DFT results

Compound, Symmetry, System, Theory, Remark, Result
HfTaSi, P4/nmm, "(100) surface, 11.3 Å film", rev-vdW-DF2, -, electronic density of states near the Fermi level (within about 0.2 eV) 0.724 states/eV per atom
monoclinic Zr2Ti3V3N4, "Pm, #6", "S incorporated on the N sublattice (S_{N}) (next to 2 Ti and 4 V), substituted fraction x = 1/8", r2SCAN, -, lattice constant a 5.270 Å; unit-cell parameter b 3.033 Å; cell parameter along the c axis 9.680 Å; average distance from the dopant site to its 6 nearest neighbors 2.261 Å; ΔV_atom/V_atom 3.549 %
monoclinic Sc3MoN4, "P2/c, #13", "neutral missing Sc atom (VSc) (site 2 of 3), simulation box of 32 atoms", LDA, -, electronic density of states near the Fermi level (within about 0.4 eV) 0.229 states/eV per atom
monoclinic ordered W0.5Mo0.5STe, "P21/m, #11", "Bi incorporated on the Mo sublattice (BiMo), substituted fraction x = 1/4", LDA, doubtful: it includes the strain energy of another functional's geometry, substitution energy 3.6 eV
rhombohedral BaLaNO, "R3m, #160", "(11-20) surface plane, 9.4 Å thick", r2SCAN+rVV10, -, E_surf 1.2 J/m^2
tetragonal Na2LiTaS4, "P-42m, #111", "Zr incorporated on the Ta sublattice (ZrTa), substituted fraction x = 1/4", DSH, -, computed largest E_g near the Fermi energy 3.939 eV; computed energy separation between the highest filled and lowest empty states 1.969 eV; cell spin magnetic moment 1 μ_B; maximum site-projected spin moment 0.187 μ_B
monoclinic Ag2Al, "C2/c, #15", "(1 0 0) surface plane, 14.2 Å thick", HSE06, -, computed bandgap 0.0 eV
Mg2CuAs2O8, P-1, "neutral Cu-on-As antisite, 26-atom cell", r2SCAN, -, average nearest-neighbor outward relaxation at the defect site 0.109 Å; displacement d_max of the most displaced host atom 0.213 Å